DFT results

3C-SiC [F-43m], -1% uniaxial strain along [001]; HSE06@PBE; theoretical band-gap energy 2.13 eV; vs observed: unstrained SiC (3C, F-43m): band gap 2.39 eV
AgBi2 [R-3m], on the lattice of AgIn2; DFT (PBE); theoretical band-gap energy 0.00 eV; vs observed: unstrained AgBi2 (phase not stated): band gap 0 eV (a metal, no gap)